Q: What does r²SCAN-L give for selenium on the antimony site (Se_Sb) (site 1 of 3) in Ga7P2As2Sb3 in Cm (1/9 substitution) (remark: doubtful: it includes the strain energy of another functional's geometry)?
A: The substitution energy E_sub is -0.37 eV.

Task: estimate the optB86b-vdW result for phosphorus on the oxygen site (P_O) (next to 2 Ta) in Ba2TaRuO6 in P4/mmm (1/24 substitution) (remark: doubtful: it includes the strain energy of another functional's geometry).
Answer: substitution energy E_sub 8.07 eV

Q: What does r²SCAN+D3(BJ)+SOC give for indium on the zinc site (In_Zn) (14-fold site) in Ir4Zn3Si in I4/mmm (1/12 substitution) (remark: doubtful: it includes the strain energy of another functional's geometry)?
A: The substitution energy E_sub is 0.48 eV.

Task: estimate the DFT (r2SCAN) result for antimony on the arsenic site (Sb_As) (site 1 of 2) in In6GaP5As2 in Cm (1/6 substitution).
Answer: substitution energy E_sub 0.68 eV

Task: estimate the TM result for bismuth on the phosphorus site (Bi_P) in Ru2As3P in Pm (1/4 substitution) (remark: doubtful: it includes the strain energy of another functional's geometry).
Answer: substitution energy E_sub 1.67 eV

Task: estimate the DFT (r2SCAN) result for niobium on the scandium site (Nb_Sc) in 2H-ScCuO2 in P63/mmc (1/8 substitution) (remark: doubtful).
Answer: substitution energy E_sub 4.52 eV

Task: estimate the hybrid DFT (HSE06) result for tin on the phosphorus site (Sn_P) in Cd2GeSiP4 in I-4 (1/20 substitution) (remark: doubtful: it includes the strain energy of another functional's geometry).
Answer: substitution energy E_sub 1.92 eV

Q: What does PET-MAD-S 1.6 (machine-learned potential) give for chlorine on the sulfur site (Cl_S) in PdS in P-3m1 (+2% biaxial strain in the (0001) plane, 1/18 doping)?
A: The substitution energy E_sub is -0.03 eV.

Q: What does hybrid DFT (HSE06) give for selenium on the chlorine site (Se_Cl) (1-fold site) in H4Pb2CuO4Cl2 in P4mm (1/4 substitution)?
A: The substitution energy E_sub is 2.80 eV.

Q: What does mBEEF give for nickel on the chromium site (Ni_Cr) in RbMgCrF6 in P312 (1/6 substitution) (remark: doubtful: it includes the strain energy of another functional's geometry)?
A: The substitution energy E_sub is 4.72 eV.

Task: estimate the PET-MAD-S 1.6 (machine-learned potential) result for aluminum on the indium site (Al_In) in Sc2InN3 in Pmmm (1/4 substitution).
Answer: substitution energy E_sub -2.52 eV

Q: What does GAM give for calcium on the magnesium site (Ca_Mg) in wurtzite MgSe in P63mc (1/18 substitution)?
A: The substitution energy E_sub is -1.07 eV.

Task: estimate the hybrid DFT (HSE06) result for selenium on the sulfur site (Se_S) (next to 1 Mo and 2 W) in a sheet of WMoS2Te2 (1/12 substitution) (remark: doubtful: it includes the strain energy of another functional's geometry).
Answer: substitution energy E_sub 0.16 eV

Task: estimate the MACE-MPA-0 (machine-learned potential) result for antimony on the tellurium site (Sb_Te) in BeCu2SiTe4 in I-42m (1/16 substitution).
Answer: substitution energy E_sub 0.79 eV

Task: estimate the DFT (r2SCAN) result for lithium on the zinc site (Li_Zn) in Sr2ZnIn2 in C2/m (1/6 substitution).
Answer: substitution energy E_sub 0.23 eV

Task: estimate the GAM result for tungsten on the tin site (W_Sn) in IrSn2 in Fm-3m (1/16 substitution) (remark: doubtful).
Answer: substitution energy E_sub 1.73 eV

Q: What does MACE-MPA-0 (machine-learned potential) give for cobalt on the rhodium site (Co_Rh) in Ru5Rh2Al7 in P2/m (1/4 substitution)?
A: The substitution energy E_sub is 1.18 eV.

Task: estimate the DFT (r2SCAN) result for antimony on the vanadium site (Sb_V) in B2 VRu in Pm-3m (1/16 substitution).
Answer: substitution energy E_sub -0.30 eV

Q: What does DFT (r2SCAN) give for copper on the palladium site (Cu_Pd) in PdCo3SiGe3 in Cm (1/4 substitution)?
A: The substitution energy E_sub is 0.78 eV.

Task: estimate the DFT (PBEsol) result for tungsten on the niobium site (W_Nb) in Zr4NbAu3 in P4/mmm (1/4 substitution).
Answer: substitution energy E_sub 0.04 eV

Task: estimate the hybrid DFT (HSE06) result for copper on the palladium site (Cu_Pd) in RaPdO3 in P63mc (1/6 substitution) (remark: doubtful: it includes the strain energy of another functional's geometry).
Answer: substitution energy E_sub 1.78 eV

Q: What does DFT (PBEsol) give for fluorine on the oxygen site (F_O) in Ca4AsBiO in I4mm (1/5 substitution)?
A: The substitution energy E_sub is 0.92 eV.

Task: estimate the vdW-DF result for iodine on the tellurium site (I_Te) (site 3 of 4) in Cd2ZnSeTe2 in P3m1 (1/16 substitution) (remark: doubtful: it includes the strain energy of another functional's geometry).
Answer: substitution energy E_sub -0.07 eV

Task: estimate the PET-OMat-S+D3(BJ) (machine-learned potential) result for bismuth on the tellurium site (Bi_Te) in CsTe in Pbam (1/16 substitution).
Answer: substitution energy E_sub 1.26 eV